First-principles data

When orthorhombic InPdSn (Fmmm, orthorhombic) is calculated with r²SCAN, the optical reflectivity R at 450 nm is 65 %, the optical reflectivity R at 550 nm is 67 %, the optical reflectivity R at 633 nm is 65 % and the optical reflectivity R at 650 nm is 65 %.

When tetragonal Al₄Ga₃InSr₂ (P4̄m2, tetragonal) is calculated with r²SCAN, the optical reflectivity R at 450 nm is 64 %, the optical reflectivity R at 550 nm is 58 %, the optical reflectivity R at 633 nm is 58 % and the optical reflectivity R at 650 nm is 57 %.